Computed values

compound & case & method & remark & result \\
\hline
amorphous Ga$_{2}$O$_{3}$ & Ga atom (bonded to 4 O; 3.67 Å from the defect) at interstitial H (charge +1; as a hydroxyl; nearest metals Ga at 2.4 Å, Ga at 2.7 Å, Ga at 3.1 Å, Ga at 3.3 Å and Ga at 3.3 Å) & r²SCAN & not checked against measurements; a learned potential made the glass; without the cell's charged background, about 0.2 eV higher per unit of positive charge; with the core hole its sign may differ & initial-state Ga 1s binding-energy shift (relative to its element's mean in the defect-free film) 0.28 eV; initial-state Ga 1s binding-energy shift (relative to the same atom without the defect) 0.02 eV \\
amorphous In-Ga-Zn oxide (In:Ga:Zn = 2:3:1) & Ga atom (bonded to 4 O; 3.62 Å from the defect) at an O vacancy (charge 0; the missing O was bonded to 2 In, 1 Ga and 1 Zn; nearest metals Zn at 1.6 Å, Ga at 1.7 Å, In at 2.4 Å, In at 2.6 Å and In at 3.5 Å) & r²SCAN & not checked against measurements; a learned potential made the glass; with the core hole its sign may differ & initial-state Ga 1s binding-energy shift (relative to its element's mean in the defect-free film) -0.32 eV; initial-state Ga 1s binding-energy shift (relative to the same atom without the defect) -0.05 eV \\
amorphous Ga-Zn oxide (Ga:Zn = 5:1) & Ga atom (with a share of the trapped electrons; neighbours O at 1.84, 1.90 and 1.96 Å; nearest metal Ga at 2.39 Å; 1.56 Å from the defect) at an O vacancy (charge 0; the missing O was bonded to 3 Ga; nearest metals Ga at 1.5 Å, Ga at 1.6 Å, Ga at 2.8 Å, Ga at 3.1 Å and Ga at 3.7 Å) & r²SCAN & not checked against measurements; a learned potential made the glass; with the core hole its sign may differ & initial-state Ga 1s binding-energy shift (relative to its element's mean in the defect-free film) 0.19 eV; initial-state Ga 1s binding-energy shift (relative to the same atom without the defect) -0.05 eV \\
a-Ga-Zn-O (cation ratio Ga:Zn = 1:1) & Ga atom (bonded to 4 O; to 5 O without the defect; 2.91 Å from the defect) at interstitial H (charge -1; as a hydroxyl; nearest metals Zn at 2.4 Å, Zn at 2.5 Å, Ga at 2.6 Å, Zn at 2.7 Å and Ga at 2.9 Å) & r²SCAN & not checked against measurements; a learned potential made the glass; metals trap two of the electrons; without the cell's charged background, about 0.2 eV higher per unit of positive charge; with the core hole its sign may differ & initial-state Ga 1s binding-energy shift (relative to its element's mean in the defect-free film) 0.15 eV; initial-state Ga 1s binding-energy shift (relative to the same atom without the defect) 0.00 eV \\
amorphous Ga-Zn oxide (Ga:Zn = 2:1) & Ga atom (bonded to 5 O; 3.97 Å from the defect) at an O vacancy holding two H (charge 0; as two H on metals; the missing O was bonded to 2 Ga and 1 Zn; nearest metals Ga at 1.7 Å, Ga at 1.9 Å, Zn at 2.0 Å, Zn at 3.0 Å and Ga at 3.1 Å) & r²SCAN & not checked against measurements; a learned potential made the glass; with the core hole its sign may differ & initial-state Ga 1s binding-energy shift (relative to its element's mean in the defect-free film) -0.09 eV; initial-state Ga 1s binding-energy shift (relative to the same atom without the defect) -0.06 eV \\
amorphous In-Ga-Zn-O (In:Ga:Zn = 1:4:1) & Ga atom (bonded to 5 O; 2.55 Å from the defect) at interstitial H (charge +1; as a hydroxyl; nearest metals Zn at 2.5 Å, Ga at 2.5 Å, Ga at 2.6 Å, Zn at 2.6 Å and Ga at 2.7 Å) & r²SCAN & not checked against measurements; a learned potential made the glass; without the cell's charged background, about 0.2 eV higher per unit of positive charge; with the core hole its sign may differ & initial-state Ga 1s binding-energy shift (relative to its element's mean in the defect-free film) -0.16 eV; initial-state Ga 1s binding-energy shift (relative to the same atom without the defect) 0.24 eV \\
a-In-Ga-O (cation ratio In:Ga = 1:1) & Ga atom (bonded to 4 O; 2.77 Å from the defect) at an O vacancy holding two H (charge +2; as one H on metal and a hydroxyl; the missing O was bonded to 2 In and 2 Ga; nearest metals Ga at 2.0 Å, In at 2.3 Å, Ga at 2.3 Å, In at 3.0 Å and In at 3.3 Å) & r²SCAN & not checked against measurements; a learned potential made the glass; without the cell's charged background, about 0.2 eV higher per unit of positive charge; with the core hole its sign may differ & initial-state Ga 1s binding-energy shift (relative to its element's mean in the defect-free film) -0.42 eV; initial-state Ga 1s binding-energy shift (relative to the same atom without the defect) -0.02 eV \\
amorphous In-Ga oxide (In:Ga = 1:2) & Ga atom (neighbours O at 1.95, 1.97, 1.98 and 2.12 Å; H at 1.59 Å; nearest metal Ga at 3.02 Å; 1.59 Å from the defect) at an O vacancy holding two H (charge 0; as two H on metals; the missing O was bonded to 3 Ga; nearest metals Ga at 1.9 Å, Ga at 2.3 Å, Ga at 2.4 Å, Ga at 2.9 Å and Ga at 3.0 Å) & r²SCAN & not checked against measurements; a learned potential made the glass; with the core hole its sign may differ & initial-state Ga 1s binding-energy shift (relative to its element's mean in the defect-free film) 0.07 eV; initial-state Ga 1s binding-energy shift (relative to the same atom without the defect) -0.36 eV \\
amorphous In-Ga-Zn-O (In:Ga:Zn = 1:2:1) & Ga atom (bonded to 5 O; 3.84 Å from the defect) at an O vacancy (charge +2; the missing O was bonded to 1 In and 2 Ga; nearest metals Ga at 2.1 Å, Ga at 2.3 Å, In at 3.2 Å, In at 3.4 Å and Ga at 3.5 Å) & r²SCAN & not checked against measurements; a learned potential made the glass; the structure isn't a minimum in HSE06; includes a lasting rearrangement of the glass; without the cell's charged background, about 0.2 eV higher per unit of positive charge; with the core hole its sign may differ & initial-state Ga 1s binding-energy shift (relative to its element's mean in the defect-free film) -0.27 eV; initial-state Ga 1s binding-energy shift (relative to the same atom without the defect) 0.21 eV \\
amorphous In-Ga-Zn-O (In:Ga:Zn = 3:1:1) & Ga atom (bonded to 4 O; 3.91 Å from the defect) at interstitial H (charge -1; as a hydroxyl; nearest metals Ga at 2.4 Å, Ga at 2.4 Å, In at 3.0 Å, In at 3.0 Å and Zn at 3.3 Å) & r²SCAN & not checked against measurements; a learned potential made the glass; metals trap two of the electrons, and in HSE06 such forms are almost never as stable as charge +1; includes a lasting rearrangement of the glass; without the cell's charged background, about 0.2 eV higher per unit of positive charge; with the core hole its sign may differ & initial-state Ga 1s binding-energy shift (relative to its element's mean in the defect-free film) -0.34 eV; initial-state Ga 1s binding-energy shift (relative to the same atom without the defect) -0.16 eV \\
amorphous In-Ga-Zn oxide (In:Ga:Zn = 1:3:6) & Ga atom (bonded to 4 O; 3.61 Å from the defect) at an O vacancy with one H 3.7 Å away (charge -1; as H on metal; the missing O was bonded to 1 Ga and 3 Zn; the metals nearest to the vacant site are Ga at 1.3 Å, Ga at 1.7 Å, Zn at 2.3 Å, Zn at 3.3 Å and Zn at 3.4 Å) & r²SCAN & not checked against measurements; a learned potential made the glass; metals trap two of the electrons, and in HSE06 such forms are almost never as stable as charge +1; without the cell's charged background, about 0.2 eV higher per unit of positive charge; with the core hole its sign may differ & initial-state Ga 1s binding-energy shift (relative to its element's mean in the defect-free film) 0.11 eV; initial-state Ga 1s binding-energy shift (relative to the same atom without the defect) 0.04 eV \\
a-In-Ga-O (cation ratio In:Ga = 2:1) & Ga atom (bonded to 4 O; 3.48 Å from the defect) at an O vacancy holding one H (charge -1; as H on metal; the missing O was bonded to 3 In and 1 Ga; nearest metals In at 1.9 Å, Ga at 2.1 Å, In at 2.1 Å, In at 2.6 Å and In at 3.3 Å) & r²SCAN & not checked against measurements; a learned potential made the glass; the structure isn't a minimum in HSE06; it may ionize in a larger cell; metals trap two of the electrons, and in HSE06 such forms are almost never as stable as charge +1; without the cell's charged background, about 0.2 eV higher per unit of positive charge; with the core hole its sign may differ & initial-state Ga 1s binding-energy shift (relative to its element's mean in the defect-free film) 0.18 eV; initial-state Ga 1s binding-energy shift (relative to the same atom without the defect) 0.10 eV \\
a-In-Ga-O (cation ratio In:Ga = 1:5) & Ga atom (bonded to 4 O; 3.85 Å from the defect) at interstitial H (charge -1; as a hydroxyl; nearest metals Ga at 2.2 Å, Ga at 2.3 Å, Ga at 2.3 Å, Ga at 2.6 Å and Ga at 2.7 Å) & r²SCAN & not checked against measurements; a learned potential made the glass; metals trap two of the electrons, and in HSE06 such forms are almost never as stable as charge +1; includes a lasting rearrangement of the glass; without the cell's charged background, about 0.2 eV higher per unit of positive charge; with the core hole its sign may differ & initial-state Ga 1s binding-energy shift (relative to its element's mean in the defect-free film) 0.28 eV; initial-state Ga 1s binding-energy shift (relative to the same atom without the defect) 0.42 eV \\
a-In-Ga-O (cation ratio In:Ga = 3:1) & Ga atom (neighbours O at 1.82, 1.83, 1.88 and 1.94 Å; nearest metal In at 3.03 Å), melt-quench model no. 8, without defects & r²SCAN & not checked against measurements; a learned potential made the glass & initial-state Ga 1s binding-energy shift (relative to its element's mean in the defect-free film) 0.19 eV \\
InGaZnO$_{4}$ (amorphous, low density, 5.24 g/cm³) & Ga atom (bonded to 4 O; 2.79 Å from the defect) at an O vacancy with one H 4.2 Å away (charge -1; as H on metal; the missing O was bonded to 2 In and 1 Zn; the metals nearest to the vacant site are In at 1.6 Å, In at 1.8 Å, Zn at 2.2 Å, Zn at 2.6 Å and In at 3.4 Å) & r²SCAN & not checked against measurements; a learned potential made the glass; metals trap two of the electrons, and in HSE06 such forms are almost never as stable as charge +1; without the cell's charged background, about 0.2 eV higher per unit of positive charge; with the core hole its sign may differ & initial-state Ga 1s binding-energy shift (relative to its element's mean in the defect-free film) -0.27 eV; initial-state Ga 1s binding-energy shift (relative to the same atom without the defect) -0.18 eV \\
a-Ga-Zn-O (cation ratio Ga:Zn = 1:5) & Ga atom (with a share of the trapped electrons; neighbours O at 1.85, 1.89 and 1.92 Å; nearest metal Zn at 2.47 Å; 4.17 Å from the defect) at interstitial H (charge -1; as a hydroxyl; nearest metals Zn at 2.4 Å, Ga at 2.4 Å, Zn at 2.5 Å, Zn at 2.7 Å and Zn at 2.7 Å) & r²SCAN & not checked against measurements; a learned potential made the glass; metals trap two of the electrons, and in HSE06 such forms are almost never as stable as charge +1; includes a lasting rearrangement of the glass; without the cell's charged background, about 0.2 eV higher per unit of positive charge; with the core hole its sign may differ & initial-state Ga 1s binding-energy shift (relative to its element's mean in the defect-free film) -0.31 eV; initial-state Ga 1s binding-energy shift (relative to the same atom without the defect) 0.19 eV \\
amorphous In-Ga-Zn-O (In:Ga:Zn = 3:1:2) & Ga atom (neighbours O at 1.83, 1.87, 2.00 and 2.11 Å; H at 1.71 Å; nearest metal In at 2.87 Å; 1.71 Å from the defect) at an O vacancy holding one H (charge +1; as H on metal; the missing O was bonded to 3 In and 1 Ga; nearest metals Ga at 1.9 Å, In at 2.2 Å, In at 2.3 Å, In at 2.7 Å and Zn at 3.0 Å) & r²SCAN & not checked against measurements; a learned potential made the glass; without the cell's charged background, about 0.2 eV higher per unit of positive charge; with the core hole its sign may differ & initial-state Ga 1s binding-energy shift (relative to its element's mean in the defect-free film) 0.23 eV; initial-state Ga 1s binding-energy shift (relative to the same atom without the defect) 0.26 eV \\
amorphous In-Ga-Zn-O (In:Ga:Zn = 2:1:1) & Ga atom (bonded to 4 O; 3.81 Å from the defect) at interstitial H (charge -1; as a hydroxyl; nearest metals Ga at 2.2 Å, Zn at 2.3 Å, In at 2.4 Å, In at 3.0 Å and In at 3.0 Å) & r²SCAN & not checked against measurements; a learned potential made the glass; it may ionize in a larger cell; metals trap two of the electrons, and in HSE06 such forms are almost never as stable as charge +1; without the cell's charged background, about 0.2 eV higher per unit of positive charge; with the core hole its sign may differ & initial-state Ga 1s binding-energy shift (relative to its element's mean in the defect-free film) -0.03 eV; initial-state Ga 1s binding-energy shift (relative to the same atom without the defect) -0.08 eV \\
a-Ga-Zn-O (cation ratio Ga:Zn = 1:2) & Ga atom (bonded to 4 O; 2.60 Å from the defect) at an O vacancy (charge +2; the missing O was bonded to 2 Ga and 2 Zn; nearest metals Zn at 2.1 Å, Ga at 2.5 Å, Ga at 2.6 Å, Ga at 2.6 Å and Zn at 2.7 Å) & r²SCAN & not checked against measurements; a learned potential made the glass; without the cell's charged background, about 0.2 eV higher per unit of positive charge; with the core hole its sign may differ & initial-state Ga 1s binding-energy shift (relative to its element's mean in the defect-free film) -0.36 eV; initial-state Ga 1s binding-energy shift (relative to the same atom without the defect) -0.25 eV \\